When the (11-20) facet of BaRh2Zn (R-3m) (slab thickness = 4.4 Å) is calculated with DFT-PBEsol, the work function Φ is 3.84 eV.
When the (110) facet of Ta3Ni2 (I4/mmm) (slab thickness = 4.5 Å) is calculated with DFT-PBEsol, the work function Φ is 4.64 eV.
We ran DFT-PBEsol on Sc2Pd9Te (P4/mmm) and found that its electronic density of states near the Fermi level (within about 0.4 eV) is 0.629 states/eV per atom.
We ran DFT-r2SCAN on the (101) facet of BaYCo4P4 (P4/mmm) (slab thickness = 3.5 Å) (remark: doubtful) and found that its surface energy γ is 1.29 J/m².
When a neutral missing Nb atom in SrNbO3 (R-3c) (40-atom simulation cell) is calculated with DFT-PBEsol (remark: doubtful), the electronic density of states near the Fermi level (within about 0.4 eV) is 0.139 states/eV per atom.
When Ti3MoC3N (R3m) is calculated with HSE12s, the calculated E_gap is 0.00 eV.
We ran DFT-r2SCAN on BaMgAg (I4/mmm) and found that its lattice constant a is 4.752 Å and its cell parameter along the c axis is 16.90 Å.
When a neutral missing Zn atom in ZnAl (P4/nmm) (supercell of 32 atoms, under zinc-rich conditions) is calculated with DFT (LDA) (remark: doubtful: it includes the strain energy of another functional's geometry), the ΔE_f is 0.60 eV.
When Y6GaSn2 (P-62m) is calculated with SevenNet-l3i5 (machine-learned potential), the ΔH_f is -0.60 eV atom⁻¹.
When the (10-10) facet of Mn2Ge (P6_3/mmc) (slab thickness = 3.6 Å) is calculated with DFT-HSE06 (remark: doubtful), the work function Φ is 4.23 eV.
When the (100) facet of PbSe2 (I4/mcm) (slab thickness = 12.8 Å) is calculated with DFT-r2SCAN, the mean nearest-neighbour (NN) spacing is 2.621 Å, the vertical distance between the film's topmost and bottommost nuclei is 11.25 Å and the minimum distance between any two atoms is 2.370 Å.
When Fe12CoNi3 (Pm-3m) is calculated with DFT (LDA), the shear sound speed (polycrystalline) is 3.127 km/s and the Debye temperature Θ_D from the average sound velocity is 474.7 K.
We ran DFT-r2SCAN on Pd4Se (P-42_1c) and found that its electronic density of states near the Fermi level (within about 0.4 eV) is 0.532 states/eV per atom.
We ran SOGGA on a neutral missing Na atom (next to 6 Se) in NaZnSeH (R-3m) (32-atom supercell, elemental reference states) and found that its ΔE_f is 2.59 eV.
We ran r2SCAN+rVV10 on Be3HgTe4 (P-43m) and found that its volume per atom is 25.3 Å^3/atom.
When As-site Ga in ZrNi5As (P4/mmm) (1-in-4 replacement) is calculated with DFT-r2SCAN, the lattice constant a is 3.735 Å, the cell parameter along the c axis is 6.540 Å, the average nearest-neighbor distance at the 8-coordinate dopant site is 2.367 Å and the ΔV_atom/V_atom is -0.177 %.